HSE06@PBE run on (11-20) BaAg2S2 surface (P-3m1), thickness t = 6.6 Å finished: ionization potential (IP) = 4.76 eV
rev-vdW-DF2 run on MgScSe2I (I-4m2), (100) surface, 4.3 Å film finished: ionization potential (IP) = 5.30 eV
revPBE+D3(BJ) run on (100) theta-Al2O3 surface (C2/m), thickness t = 5.7 Å finished: ionization potential (IP) = 6.98 eV
DFT (PBE) run on (10-10) Na2LiF3 surface (P-3m1), thickness t = 11.0 Å finished: ionization potential (IP) = 6.67 eV
DFT (PBE) run on zinc-blende GaP (F-43m), (110) surface, 7.7 Å film finished: ionization potential (IP) = 5.35 eV [experimental value: ionisation energy 5.98 eV (single crystal, (110) face, 1x1 surface)]
hybrid DFT (HSE06) run on BiScSb2Se2Te4, sheet (remark: doubtful) finished: ionization potential (IP) = 5.75 eV
DFT (PBEsol) run on (001) CsSbO2 surface (C2/c), thickness t = 4.7 Å finished: ionization potential (IP) = 4.40 eV
DFT (PBEsol) run on SnGe2SeTe2 (Cm), (010) surface, 4.2 Å film finished: ionization potential (IP) = 4.50 eV
DFT (PBEsol) run on (10-11) SnGe2 surface (P-3m1), H-terminated 10.3 Å slab finished: ionization potential (IP) = 4.42 eV
RPBE+D3(BJ) run on BiInSe3 (R3m), sheet, 2 layers (remark: doubtful) finished: ionization potential (IP) = 5.22 eV
HSE03 run on (001) monoclinic HfO2 surface, thickness t = 5.2 Å (remark: doubtful: the cells may differ in a second way, such as a distortion that only some of them made, so their differences needn't come from the stated change) finished: ionization potential (IP) = 8.07 eV
rev-vdW-DF2 run on PtSiSe2TeS (Cm), sheet, 2 monolayers (remark: doubtful) finished: ionization potential (IP) = 5.84 eV
rev-vdW-DF2 run on BAs (P-6m2), sheet, 4 monolayers (remark: doubtful) finished: ionization potential (IP) = 5.17 eV
PBE0@PBE run on (11-20) Ga2PAs surface (P3m1), thickness t = 5.9 Å finished: ionization potential (IP) = 6.20 eV
DFT (LDA) run on InS (P-6m2), sheet, layer number N = 1 finished: ionization potential (IP) = 6.56 eV
PBE+D3(BJ) run on (110) cubic Mg2Sn surface, thickness t = 9.5 Å finished: ionization potential (IP) = 3.63 eV
DFT (LDA) run on InGaN2, (11-20) film, thickness ≈ 8 Å, indices referred to the ordered cell finished: ionization potential (IP) = 5.68 eV
optB88-vdW run on (0001) β-Si3N4 surface (P6_3/m), thickness t = 7.3 Å finished: ionization potential (IP) = 6.03 eV
DFT (r2SCAN) run on gamma-GaSe (R3m), sheet, 2 monolayers finished: ionization potential (IP) = 5.72 eV [experimental value: GaSe (phase not stated): ionisation energy 5.4 eV]
HSEsol run on (010) CuInSeS surface (Cc), thickness t = 11.9 Å finished: ionization potential (IP) = 5.77 eV
rVV10 run on SnO (Pmn21), sheet, 2 layers finished: ionization potential (IP) = 5.31 eV [experimental value: SnO (P4/nmm): ionisation energy 4.65 eV (film, p-type, measured in air, photoelectron spectroscopy in air)]
DFT (LDA) run on MoSeTe (P-3m1), sheet, 1 layer (remark: doubtful) finished: ionization potential (IP) = 5.02 eV
DFT (PBEsol) run on (100) β-Ga2O3 surface (C2/m), thickness t = 11.9 Å finished: ionization potential (IP) = 7.08 eV
DFT (PBEsol) run on diamond-cubic Ge (Fd-3m), (001) surface, 15.6 Å film, hydrogen-capped finished: ionization potential (IP) = 4.49 eV